θ-Al2O3 in C2/m, Hf on Al's site next to a vacancy of Al, charge -1, spin 1/2, on the Al site with 4 O at a mean 1.77 Å and the Al site with 6 O at a mean 1.93 Å, about Cs symmetry, nucleus: Al with 6 O at 1.84 to 1.97 Å, part of the defect, 3.48 Å from the atom with the most spin by PBEsol on HSE06 geometries => quadrupole coupling eQVzz/h of ²⁷Al 3.78 MHz, net spin on the atom (in its Voronoi cell) 0.000 electrons
2H-aluminum nitride, Ca-on-Al substitution neighboring a C-on-N substitution, charge -1, spin 1/2, about C3v symmetry, nucleus: Al with 3 N at 1.89 to 1.90 Å and 1 C at 1.92 Å, 1.92 Å from the atom with the most spin, mean of 3 alike by r2SCAN on HSE06 geometries => quadrupole coupling eQVzz/h of ²⁷Al -6.03 MHz, net spin on the atom (in its Voronoi cell) 0.005 electrons